DFT results

Lu2InGaN4 (Amm2) | r²SCAN+D3(BJ)-ATM | average volume per atom 14.9 A^3/atom